First-principles data

formula & symmetry & case & method & remark & result \\
\hline
MgRhCoSi & F4̄3m & neutral antisite magnesium on the cobalt sublattice, 32-atom supercell & SCAN & - & density of states within about 0.4 eV of the Fermi energy 0.391 states/eV per atom \\
AgAu₄In & C2 & - & BLYP & - & density of states within about 0.4 eV of the Fermi energy 0.299 states/eV per atom \\
Ca₄Ru₄BC₃ & I4mm & - & HISS & - & density of states within about 0.4 eV of the Fermi energy 0.360 states/eV per atom; mixing enthalpy with respect to P4/nmm CaRuB and P4/nmm CaRuC 0.782 meV/atom \\
AuCr₄GaS₈ & F4̄3m & cobalt on the gold site, 1-in-4 replacement & r²SCAN & not the ground state & substitutional energy -0.45 eV \\
LaPdGaN & P4/nmm & - & HSE06 & - & density of states within about 0.4 eV of the Fermi energy 0.278 states/eV per atom \\
Cs₄PtO₄ & I4/m & - & PBEsol & without LO-TO splitting & maximum zone-center phonon frequency (no LO-TO splitting) 621 1/cm \\
Ga2PAs & - & (010) film, about 14 Å thick ({11-20} on the underlying hexagonal axes), with N for the outermost As & PBEsol & - & IP 4.46 eV \\
In₅P₄As & I4̄ & - & PBEsol & - & lowest zone-center optical phonon frequency (negative if imaginary) 67.31 1/cm \\
Hf₃Ge₂ & P4/mbm & (101) surface, slab thickness = 8.1 Å & PBEsol & - & work function 3.91 eV \\
KAt & Fm3̄m & neutral missing astatine atom, 32-atom supercell & mBEEF & - & net spin magnetisation per cell 1 μ_B; largest atomic spin magnetic moment 0.007 μ_B \\
Cd5PbS6 & C2/m & - & r²SCAN & - & volume 21.3 Å³/atom \\
FeNiTi₂O₆ & R3 & - & PBEsol & - & formation enthalpy -2.17 eV/atom \\
IrCo₂Ni & P6̄m2 & (112̄0) surface, slab thickness = 5.2 Å & PBEsol & - & density of states within about 0.2 eV of the Fermi energy 1.551 states/eV per atom; spin polarisation in the vicinity of the Fermi level -41.93 %; largest atomic spin magnetic moment 1.944 μ_B \\
MgFeBi2O6 & R3 & Sb substituting for Bi (site 2 of 2), 1 in 8 & HSE06 & - & density of states within about 0.4 eV of the Fermi energy 0.076 states/eV per atom; spin polarisation in the vicinity of the Fermi level 99.78 %; net spin magnetisation per cell 18 μ_B; largest atomic spin magnetic moment 4.099 μ_B \\
WMo₃Ru₄ & P6̄m2 & (112̄0) surface, slab thickness = 5.5 Å & r²SCAN+SOC & - & work function 4.40 eV \\
MgSnO₃ & R3c & (112̄0) surface, slab thickness = 10.5 Å & MACE-MPA-0 (machine-learned potential) & - & surface energy 1.45 J/m² \\
La₂AuAl₆Ge₄ & R3̄m & - & PET-OMAD-S (machine-learned potential) & - & arithmetic mean of the Voigt and Reuss shear moduli 29.00 GPa; VRH Young's modulus 77.15 GPa; single-crystal elastic constant C11 114.9 GPa; single-crystal elastic constant C12 55.41 GPa; single-crystal elastic constant C13 56.74 GPa; single-crystal elastic constant C33 113.5 GPa \\
As₄S₃O & P1 & - & HSE06+D3(BJ) & - & theoretical energy band gap 0.95 eV \\
Fe₄TiSi₃ & P4/mmm & phosphorus on the silicon site (site 1 of 3), 1-in-12 replacement & PBEsol & - & substitutional energy 0.75 eV \\
NaBaIrH₆ & F4̄3m & - & r²SCAN & - & a-axis lattice constant 7.783 Å \\
Nb₄TaIr₁₁ & P4/mmm & middle dopant–dopant configuration & HSE06 & doubtful: it includes the strain energy of another functional's geometry & defect–defect interaction energy (negative if attractive) -0.366 eV \\
HfZrNi2Ge4 & P4mm & Mn substituting for Ni, 1 in 8 & PBEsol & - & substitutional energy 0.57 eV \\
Sr2CaO3 & Fddd & - & r²SCAN & - & a-axis lattice constant 7.149 Å; lattice parameter b 10.11 Å; lattice constant c 21.43 Å \\
BaSi₂ & P6/mmm & europium on the barium site, 1-in-12 replacement & HSE06 & - & density of states within about 0.4 eV of the Fermi energy 0.436 states/eV per atom; spin polarisation in the vicinity of the Fermi level 0.02 %; net spin magnetisation per cell 7.053 μ_B; largest atomic spin magnetic moment 6.983 μ_B \\